Within HSEsol, AlZr3S (Cmcm) is found to have a DOS near EF (about ±0.2 eV) of 0.475 states/eV per atom.